Calculated properties

Calculations on Cl atom elimination from BFCl2 upon gas-phase electron capture to leave the BFCl⁻ anion with ωB97M-V//ωB97X-D3(BJ) (remark: not checked against measurements) yield a reaction threshold energy from thermochemistry at 0 K of 3.78 eV.

Calculations on an O atom (bonded to 2 Ga and 1 Zn at 1.82 to 1.94 Å) in non-crystalline In–Ga–Zn oxide with [In]:[Ga]:[Zn] = 2:2:1 (defect-free, melt-quenched sample 7) with HSE06 on r2SCAN geometries (remark: such values missed their lab check; a learned potential made the glass; the sign means little, as η is near 1) yield a ¹⁷O quadrupole coupling constant (C_Q) of 4.00 MHz.

With TASK on r2SCAN geometries, we obtain for As-substituted 4H-SiC (P63mc, 6.25% of Si atoms replaced, dopant density 3.0×10²¹ cm⁻³) (periodic supercell, dopant charge state q = 0, k site next to 4 C, undoped r2SCAN cell parameters, site point group 3m, SOC not included) (remark: the same calculation in HSE06 missed its lab check; another form is close in energy, and other methods may prefer it; the band is ill-defined at some k-points) an optical m* for n-type carriers of 0.497 m_e and a Drude plasma frequency of 2.90 eV.

Calculations on a surface Si atom (bonded to H and 2 Si, and to Cl of the adsorbate; level with the adsorbate-free surface's top heavy atom) beside reacted GaCl3 (inserted into a surface Si-Si bond) on H–Si(100)(2×1) with one Si–H bond per dimer atom (0.85 nm⁻² coverage) with HSE06 ΔSCF on r2SCAN+rVV10 geometries (remark: its lab check passed, but had no case like this; other products may be lower) yield a BE(Si 2p3/2) relative to E_vac of the surface prior to adsorption (single-line experimental calibration) of 105.28 eV and a Si 2p3/2 chemical shift referenced to the substrate's own Si 2p3/2 line of 1.37 eV.

Calculations on an O dangling bond (backed by three Hf) near the interface of amorphous HfO2 on monolayer MoS2 (1.8 Å into the amorphous HfO2 from interface 1, total charge 0, reaction: O-H + H′2 → O-H′ + HH′) with HISS (remark: one path at one site in one model; not checked against measurements) yield an IS energy vs. isolated neutral passivated site + H2(g) of 0.26 eV, an energy of the transition state with respect to a lone neutral passivated site and a free H2 molecule of 1.19 eV and a ΔE of the final state (reference: passivated site alone at q = 0 and free H2) of 0.37 eV.

Calculations on the formation of 2 H* from surface-bound H2 on the (111) facet of Rh with 2.5 Cp rings per nm² already adsorbed (cell cross-section 1.57 nm^2) with RPBE//rev-vdW-DF2 (remark: an adsorbed state may be short-lived; the reactant is unbound in this method, so this means little; the top lies below the separated reactants or products) yield a forward activation barrier from the adsorbed reactant of -0.05 eV.

Calculations on the C_i-N_i complex in 4H-silicon carbide (4H polytype, charge 0, spin 1/2, about C1 symmetry, nucleus: C with 1 C at 1.43 Å and 3 Si at 1.85 to 1.90 Å, 1.43 Å from the atom with the most spin) with DD-PBE0 on HSE06 geometries (remark: this charge is never the stable one) yield a ¹³C isotropic hyperfine parameter a_iso of -10.7 MHz, a b(¹³C) (where A∥ = a + 2b) of 6.59 MHz and an atomic spin population (Voronoi partitioning) of 0.066 electrons.

With RPBE//rev-vdW-DF2, we obtain for the reaction SiCl* + H* → HCl* + Si* on Si-terminated tetragonal MoSi2(112) precovered with 14.5 O per nm² (1.24 nm² cell) (remark: the layer has a lower arrangement that the search missed; the barrier may be too high, as the path starts above the reactants' lowest state; the surface itself rearranges; the layer rearranges into a higher form than its reference, and a lower one may exist; may include a further rebuilding of the surface) a transition-state destabilisation relative to the clean surface, both energies referenced to the gas (positive = less stable) of 3.22 eV.

Calculations on La-doped antipolar orthorhombic Pbca Hf0.5Zr0.5O2 with 6.25% La on the cation sites and 1.56% charge-compensating O vacancies on the O sites (ε_xx = ε_yy = +1% referred to the polar phase's (001) plane, this phase's own lowest-energy orientation, one SQS realization, Hf15Zr15La2O63) with LDA (remark: not checked against measurements) yield a shortest axis of the pseudocubic unit cell of 4.964 Å, a b_pc (a_pc ≤ b_pc ≤ c_pc) of 5.072 Å and a longest pseudocubic lattice parameter of 5.277 Å.

Calculations on Cu_In in cubic indium oxide (charge -1, spin 1/2, on the In site with 6 O at a mean 2.19 Å, about C2 symmetry, nucleus: In with 6 O at 2.11 to 2.22 Å, 3.4 Å from the atom with the most spin, mean of 2 alike) with r2SCAN on HSE06 geometries yield a NQCC of ¹¹⁵In of 137 MHz and an atomic spin population (Voronoi partitioning) of 0.000 electrons.

With HSE06, we obtain for interstitial H near the interface of pseudomorphic Si0.75Ge0.25 on Si(001) (4.1 Å into the Si0.75Ge0.25 from interface 1, bonded to 1 Ge + 1 Si at charge +1, bonded to 1 Si at charge -1) (remark: one site in one model; this method missed its lab check; includes rebonding) a ΔQ (+1/-1) of 7.0 amu^½ Å.

Calculations on monoclinic P21/c Hf0.5Zr0.5O2 doped with 6.25% Ce on the cation sites (ε_xx = ε_yy = -2% referred to the polar phase's (001) plane, this phase's own lowest-energy orientation, one SQS realization, Hf15Zr15Ce2O64) with r2SCAN+rVV10 (remark: not checked against measurements) yield a relative energy (polar Pca2_1 film = 0) of -14.2 meV per formula unit.

Calculations on Bi_Ga in gallium nitride (GaN) with HSE06 (remark: spin-orbit coupling matters here, and is left out; the host's gap may be too narrow) yield an E(+2/+1) - E_VBM of 1.38 eV, an E_CBM - E(+2/+1) of 1.83 eV, an E(+1/0) - E_VBM of 2.01 eV and an E_CBM - E(+1/0) of 1.20 eV.

With PBEsol (partly with r2SCAN force constants) + T-matrix and Boltzmann transport, we obtain for N on C's site in C [Fd-3m] (neutral, 1 unpaired electron, 1e20 defects/cm³) (remark: the same calculation in r2SCAN missed its lab check; leaves out scattering by the defect's spin or reorientation; from a small supercell, whose images affect the defect strongly) a thermal conductivity (lattice part, 200 K) of 2370 W m-1 K-1, a thermal conductivity (lattice part, 400 K) of 835 W m-1 K-1 and a thermal conductivity (lattice part, 600 K) of 612 W m-1 K-1.

With one-shot HSE06 on r2SCAN+rVV10 orbitals and geometries, we obtain for a free-standing (111) film of 4 cation layers cut from polar orthorhombic (Pca21) Hf0.5Zr0.5O2 (polar axis c, Hf and Zr in alternate planes, with 4 H2O taken up on each face and 1 × (H⁺ taken off on the positive face and H⁺ added on the negative face) per 45 Å² cell) (remark: not checked against measurements; some molecules are loosely bound and turn easily; sensitive to the arrangement of H; the k-mesh can miss a band edge) an ionisation energy E_I on the P+ side of 6.76 eV, an ionization potential (IP) of the negative polar face of 6.15 eV, an E_vac − E_CBM at the positive polar face of 1.14 eV, an E_ea (negatively polarised face) of 0.53 eV and a calculated bandgap energy (counting any surface states) of 5.62 eV.

Calculations on Mn_Si in zincblende SiGe [F-43m, no. 216] (ordered alloy, lowest-energy configuration for each charge state) with HSE06 (remark: it may have changed its form; not checked against measurements) yield an ε(0/-1) − E_VBM for the lowest-energy orientation under [110] uniaxial stress at -1% strain of 0.280 eV.

Calculations on the etch step (*N)2(*NH)SiF + HF(g) → (*N)2SiF2 + *NH2 (HF breaking the Si-N back bond (to *NH), with a neighbouring group of the surface as the proton's relay) on amorphous Si3N4 slab bearing 4.3 NH2 and 4.3 NH per square nanometer of surface (1.16 nm² slab cell, reaction at the Si with starting bonds of 1.61 Å to F and 1.70, 1.78 and 1.82 Å to N, of which the 1.70 Å one is cleaved) with RPBE//r2SCAN+rVV10 (remark: not checked against measurements; one patch of a glass that a learned potential made; one site of one small amorphous model; the surface is metastable, as it has a lower form) yield a pre-reaction adsorption energy (negative = favorable) of -0.33 eV.

Calculations on the in-layer Cu interstitial in free-standing InSe monolayer with HSE06 (remark: depends on the cell's size; the same atoms are lower as another defect; not checked against measurements) yield an E_form (neutral, fcc Cu reference) of 1.69 eV.

Calculations on the reaction O-H* + Ru(EtCp)2 → O-Ru(EtCp)* + EtCpH (Ru(EtCp)2 = bis(ethylcyclopentadienyl)ruthenium) at a full inhibitor layer of bis(dimethylamino)dimethylsilane (bound by SiMe2(NMe2)2 + H* → SiC4H12N* + C2H7N; 3.1 per nm²), less one molecule per cell, on a-Ta2O5 (4.7 OH/nm²) (1.27 nm² periodic slab, gas held at 10 Pa) with transition-state theory on HSE06-D3(BJ)//r2SCAN+rVV10 (remark: not checked against measurements; no saddle was found; one patch of a glass that a learned potential made; the products lie above the transition state; the slab has a lower form; with estimated vibrations) yield a log10 of the net rate per site in s⁻¹ at 150 °C, for this reaction in the absence of competing ones of -19.0, a log10 of the net rate per site in s⁻¹ at 250 °C, for this reaction in the absence of competing ones of -14.5 and a log10 of the net rate per site in s⁻¹ at 350 °C, for this reaction in the absence of competing ones of -11.5.

Calculations on polar orthorhombic (Pca21) Hf0.5Zr0.5O2 ((111) film at +1% biaxial strain, one quasi-random Hf16Zr16O64 cell) with r2SCAN+rVV10 yield a mean BEC of Hf of 5.25 e, a mean BEC of Zr of 5.33 e and a mean BEC of O of -2.64 e.

Calculations on a neutral Ti atom interacting with a neutral I atom in vacuum (pair energy minus the sum of the isolated-atom energies, lowest state found) with scalar-relativistic Hartree-Fock (remark: not checked against measurements) yield a two-body interaction energy at 2 Å separation of 2.697 eV, a two-body interaction energy at 2.2 Å separation of -0.414 eV and a two-body interaction energy at 2.4 Å separation of -1.945 eV.

With optB86b-vdW, we obtain for monolayer WSe2 capped with one MoSSe layer (S-Mo-Se, Se facing up) in AbA BaB stacking order (sites labeled bottom to top, uppercase for anions and lowercase for cations, strained to the same lattice parameter) (remark: not checked against measurements) a potential step (top vacuum minus bottom vacuum) of 607.0 mV, an interlayer shear frequency ω_S in the rigid-layer model of 17.4 cm-1 and a wavenumber of the rigid-layer breathing mode of 30.7 cm-1.

With PBE0-D3(BJ), we obtain for the gas-phase reaction InF3 → InF2 + F (remark: not checked against measurements) a bond dissociation energy at 298 K (as an enthalpy) of 409.1 kJ mol⁻¹ and a ΔS of reaction at T = 298 K and p = 1 bar of 141 J/(mol K).

With PBE0-D3(BJ)//ωB97X-D3(BJ), we obtain for the gas-phase electron-impact dissociative ionization e + FeI(CO) → Fe(CO)⁺ + I + 2e (remark: not checked against measurements) a reaction threshold energy from thermochemistry at 0 K of 10.39 eV.

Calculations on HfCl4 adsorbed on a full inhibitor layer of aniline (bound by aniline → C6H6N* + ½ H2; 4.5 per nm²) on clean (100) surface of TiN (1.78 nm² periodic slab, gas held at 10 Pa) with transition-state theory on r2SCAN+rVV10 (remark: not checked against measurements; with estimated vibrations) yield a log10 of the equilibrium fractional coverage by the intact molecule at 250 °C, ignoring reactions of -9.8.

Calculations on AlMe3 adsorbed on fluorinated bixbyite Y2O3(111), with 9.3 F per nm² (associative (non-dissociative) adsorption at 0.52 nm⁻²) with r2SCAN+rVV10 (remark: one of several forms of this termination) yield a Bader net charge on the adsorbed molecule or its fragments of 0.04 e and a vacuum energy level shift on adsorption of 0.38 eV.

Calculations on gaseous Mn(OH)(CO)3⁺ (sextet, cation of: tricarbonyl(hydroxo)manganese) with ωB97X-D3(BJ) yield a widest C–Mn–O angle of 127 degrees.

With r2SCAN+rVV10, we obtain for (Zn, Hf)-codoped w-AlN with Zn on 25% and Hf on 25% of cation sites (σ = 0, Al24Zn12Hf12N48 SQS (one configuration), lowest path found for P reversal of 48 f.u., no constraint on the path) a transition-state volume per cation of 23.84 Å^3, a c/a ratio at the saddle point of 1.539 and a calculated bandgap energy (at the transition state) of 2.04 eV.

With PBE0-D3(BJ), we obtain for gaseous SiF2(OH)2 a dipole moment μ of 2.36 D, an energy of the highest-lying occupied molecular orbital of -10.24 eV, a calculated HOMO/LUMO gap, ΔE_H-L of 9.59 eV, a zero-point energy (ZPE) of 91.8 kJ mol⁻¹, a S° at T = 298 K of 331 J/(mol K) and a harmonic wavenumber of the strongest infrared band of 1010 cm-1.

With r2SCAN, we obtain for C11b WSi2 with Ti substituted on W sites at the (112)[1-10] symmetric tilt grain boundary (on the W site under the strongest compression, 1 solute/0.82 nm²) (remark: not checked against measurements) a segregation energy E_seg (zero: solute substituting in bulk WSi2, negative: bound) of -0.09 eV.

Calculations on the reaction AsH3 → AsH2* + H* (opening one of the surface's Si-O bonds) on dried amorphous SiO2, with strained, exposed Si and 1.4 free OH per nm² (1.45 nm² cell, gas at 10 Pa) with transition-state theory on HSE06-D3(BJ)//r2SCAN+rVV10 (remark: r2SCAN+rVV10 missed its lab check on sticking probabilities; one patch of a glass that a learned potential made; the product can fall back, so it assumes a further step that takes 1 s; the slab has a lower form; with estimated vibrations) yield a log10 of the net rate per site in s⁻¹ at 150 °C, for this reaction in the absence of competing ones of -10.0, a log10 of the net rate per site in s⁻¹ at 250 °C, for this reaction in the absence of competing ones of -8.0, a log10 of the net rate per site in s⁻¹ at 350 °C, for this reaction in the absence of competing ones of -6.9 and a log10 of the net rate per site in s⁻¹ at 450 °C, for this reaction in the absence of competing ones of -7.2.

With LDA, we obtain for wurtzite AlN with Li on 4.17% of the cation sites and Ta on 4.17% of the cation sites (stress-free, one quasi-random Al44Li2Ta2N48 cell, single domain) (remark: the same calculation in r2SCAN+rVV10 missed its lab check) a piezoelectric strain coefficient d33 of 8.7 pm/V, a piezoelectric strain coefficient d31 of -3.4 pm/V, a piezoelectric strain coefficient d15 of -3.1 pm/V and a substrate-clamped piezoelectric response d33,f along c of 6.21 pm/V.